{"formula": "gas-phase dissociative ionization e⁻ + Ru(CO)4(PMe3) → Ru(CO)4⁺ + PMe3 + 2 e⁻", "xc": "PBE0-D3(BJ)//ωB97X-D3(BJ)", "remark": "not checked against measurements", "thermodynamic threshold (T = 0 K) [eV]": 9.50}
{"formula": "Al3Hf", "sg": "No. 139", "case": "hafnium antisite on the aluminum site paired with aluminum interstitial, lowest such form found, D022 structure", "xc": "RPBE + dilute-defect thermodynamics", "remark": "not checked against measurements", "Arrhenius formation energy at 300 °C at exact stoichiometry [eV]": 1.96, "effective defect formation energy E_f,eff from the local Arrhenius slope of concentration at 300 °C, off-stoichiometric with 0.2 at.% excess Al [eV]": 3.43, "effective defect formation energy E_f,eff from the local Arrhenius slope of concentration at 300 °C, off-stoichiometric with 0.2 at.% excess Hf [eV]": 1.23}
{"formula": "Si(001) surface covered with Si4O5N2", "case": "Si dangling bond (backed by three Si, a centre of the Pb family) near the interface, 0.9 Å into the Si from interface 1, total charge 0, reaction: Si• + HF → Si-F + H", "xc": "RPBE", "remark": "one path at one site in one model; a route with other bond changes is lower; the released atom ends up bonded, not free; not checked against measurements", "ΔE‡ (forward) [eV]": 0.49, "energy of the transition state relative to the final state [eV]": 1.15}
{"formula": "Mo(CH2CHCHCH) on Mo(110)", "xc": "rev-vdW-DF2", "shortest Mo(adsorbate)–Mo(surface) bond length [Å]": 2.40, "d(C_ads–Mo_surf), shortest [Å]": 2.19, "longest carbon-carbon bond length in the adsorbate [Å]": 1.50, "Mo–C bond length in the adsorbate [Å]": 2.61}
{"formula": "the gas-phase reaction AlH2(NiPr2) → AlH + HNiPr2", "xc": "PBE0-D3(BJ)", "remark": "not checked against measurements", "single-step barrier height in enthalpy at 298 K [kJ/mol]": 257.8, "single-step entropy of the transition state relative to the reactants at 298 K and 1 bar [J/(mol K)]": 0}
{"formula": "gas-phase dissociative ionization e⁻ + AlCl3(py) → AlCl2(py)⁺ + Cl + 2 e⁻", "case": "py: pyridine", "xc": "PBE0-D3(BJ)//ωB97X-D3(BJ)", "remark": "not checked against measurements", "thermodynamic threshold (T = 0 K) [eV]": 10.79}
{"formula": "a-In-Zn-O (cation ratio In:Zn = 1:3)", "case": "O atom (bonded to 1 In and 4 Zn; 3.04 Å from the defect) at an O vacancy (charge +2; the missing O was bonded to 1 In and 3 Zn; nearest metals Zn at 2.0 Å, Zn at 2.3 Å, In at 2.6 Å, Zn at 2.7 Å and Zn at 3.3 Å)", "xc": "r2SCAN", "remark": "such values missed their lab check; a learned potential made the glass", "oxygen-17 quadrupolar coupling C_Q [MHz]": 1.14, "quadrupolar asymmetry parameter ηQ": 0.72}
{"formula": "organosilicate glass (SiCOH) with one methyl group to each Si (modelled as Si22C22O33H66)", "case": "reaction Si-O + H2 → Si-H + H-O of one molecule with one Si-O bond, at one 1.63 Å bond picked for a low transition state, with the attacked Si bonded to 3 O and 1 C, and the leaving O to 2 Si at an angle of 132° to the bond", "xc": "PBE0-D3(BJ) on r²SCAN+rVV10 geometries", "remark": "barely checked against measurements; the glass is a bond-switching model; probably about 0.2 eV too low, to judge by coupled cluster on molecules", "ETS (vs. free gas + empty glass) [eV]": 2.39, "ETS − E(lowest state of the molecule beside the bond) [eV]": 2.51}